We ran WC on Zr4FeN2 in Cmcm, No. 63 (NSP calculation) and found that its N(E) within ~0.4 eV of EF is 0.549 states/eV per atom. We ran DFT-r2SCAN on Ag2GeS3 in P1, No. 1 and found that its N(E) within ~0.4 eV of EF is 0.365 states/eV per atom. When PuCo2Si2 in Fmmm, No. 69 (under uniaxial strain of +2.25% in the [100] direction, other dimensions fixed) is calculated with DFT-PBEsol, the N(E) within ~0.4 eV of EF is 1.793 states/eV per atom, the largest local magnetic moment (spin contribution) is 4.659 μB, the strain energy is 6.840 meV per atom and the uniaxial stress (tension positive) is 6.528 GPa. We ran DFT-PBEsol on V6MnCo in Amm2, No. 38 and found that its N(E) within ~0.4 eV of EF is 0.899 states/eV per atom and its energy relative to the ordered P4/mmm structure is 4.161 meV per atom. When SiPdGe in Pnma, No. 62 is calculated with DFT-PBEsol, the N(E) within ~0.4 eV of EF is 0.266 states/eV per atom. When In5BP6 in C2/m, No. 12 is calculated with DFT-PBEsol, the N(E) within ~0.4 eV of EF is 0.342 states/eV per atom. We ran r2SCAN+D3(BJ) on TiPt4S4Se6 in P3m1, No. 156 ([1-100], [0001] shear strain component = +2.25%) and found that its N(E) within ~0.4 eV of EF is 0.185 states/eV per atom, its strain energy is 0.612 meV per atom and its shear stress is 0.410 GPa. When Hf5Ge3 in P63/mcm, No. 193 (under 4 GPa pressure) is calculated with DFT-PBEsol, the N(E) within ~0.4 eV of EF is 0.475 states/eV per atom. When Nb2CoAl4 in Cm, No. 8 (opposite spins on successive (001) layers) is calculated with DFT-r2SCAN, the N(E) within ~0.4 eV of EF is 0.413 states/eV per atom, the largest local magnetic moment (spin contribution) is 1.497 μB and the ΔE vs. the FM-initialized calculation is 3.20 meV per Co atom. We ran DFT-PBEsol on CsVSe2 in C2/c, No. 15 (opposite spins on successive (010) layers) and found that its N(E) within ~0.4 eV of EF is 0.576 states/eV per atom, its largest local magnetic moment (spin contribution) is 0.491 μB and its energy relative to the solution obtained from ferromagnetic initial spins is -1.82 meV per V atom. When NbPdSi in Pnma, No. 62 ((001) in-plane biaxial strain of +1%) is calculated with DFT-PBEsol, the N(E) within ~0.4 eV of EF is 0.567 states/eV per atom, the strain energy is 3.060 meV per atom and the mean in-plane stress σ∥ (positive = tensile) is 3.318 GPa. When USbBi in P4/nmm, No. 129 ((001) in-plane biaxial strain of +2.4%) is calculated with HISS, the N(E) within ~0.4 eV of EF is 0.309 states/eV per atom and the largest local magnetic moment (spin contribution) is 2.066 μB. We ran DFT-r2SCAN on V3CoGaTe8 in R3m, No. 160 (remark: doubtful: the cell's symmetry or starting geometry may have kept it from a lower structure) and found that its N(E) within ~0.4 eV of EF is 0.306 states/eV per atom, its spin polarization ratio near the Fermi energy is 61.13 % and its largest local magnetic moment (spin contribution) is 1.738 μB. When MgSc5Mn3Ni3 in Imm2 is calculated with optPBE-vdW, the N(E) within ~0.4 eV of EF is 1.236 states/eV per atom, the spin polarization ratio near the Fermi energy is -51.84 % and the largest local magnetic moment (spin contribution) is 2.684 μB. We ran DFT-HSE06 on Mo16AgAu in C2/m, No. 12 ([100] axis strained uniaxially by +1.6%) and found that its N(E) within ~0.4 eV of EF is 0.662 states/eV per atom. When Cu3AlGa2Te6 in Cm, No. 8 (Cm-type order, 40% pairs of dissimilar atoms) is calculated with DFT-PBEsol, the N(E) within ~0.4 eV of EF is 0.172 states/eV per atom and the energy relative to the ordered P31m structure is -12.15 meV per atom.